Computed values

scandium trialuminide (Al3Sc) (Pm-3m, #221), L12 structure, tension along [100] at a constant pressure of 8 GPa, other stresses relaxed, stress and strain taken relative to the hydrostatic state; r²SCAN; spacing of the Al-Al neighbours stretched most by the load at 12.5% strain in tension 2.973 angstrom; spacing of the Al-Al neighbours stretched most by the load at 15% strain in tension 3.004 angstrom